Simulation summary

amorphous SiO₂ film surface with an areal OH density of 4.1/nm², reaction [C4H10O2Si]H* + MoCl5 → [C4H10O2Si]MoCl4* + HCl at a full inhibitor layer of butyltrihydroxysilane (bound by Si(nBu)(OH)3 + H* → SiC4H11O2* + H2O; 2.8 per nm²), 1.45 nm² cell
functional: r2SCAN+rVV10
remark: an unconfirmed saddle; one patch of a glass that a learned potential made; the slab has a lower form
reacting H-Cl distance at the transition state: 1.49 Å
reacting Mo-O distance at the transition state: 1.98 Å
reacting O-H distance at the transition state: 1.29 Å
reacting Mo-Cl distance at the transition state: 2.67 Å

amorphous Al2O3 with 7.2 OH per nm², reaction O-H* + MoCl5 → O-MoCl4* + HCl at a full inhibitor layer of methanesulfonic acid (bound by MeSO3H + OH* → CH3SO3* + H2O; 3.6 per nm²), 1.11 nm² cell
functional: r2SCAN+rVV10
remark: a surface atom is drawn up, over an unknown barrier; an unconfirmed saddle; one patch of a glass that a learned potential made; other bonds change too; the slab has a lower form
reacting H-Cl distance at the transition state: 1.53 Å
reacting Mo-O distance at the transition state: 1.87 Å
reacting O-H distance at the transition state: 1.24 Å
reacting Mo-Cl distance at the transition state: 2.81 Å